## α-cristobalite SiO2(101) with 4.9 single silanols per nm², reaction O-H* + BBr3 → O-BBr2* + HBr (first ligand exchange), 1.63 nm² cell
ωB97M-V//r2SCAN+rVV10 with a CCSD(T) cluster correction results
remark: r2SCAN+rVV10 missed its lab check on barriers
barrier height referenced to the adsorbed state: 0.40 eV
saddle-point energy relative to the separated reactants: -0.42 eV
reverse activation barrier measured from the adsorbed final state: 0.73 eV
overall energy barrier including desorption (largest rise from any state to a later one): 0.40 eV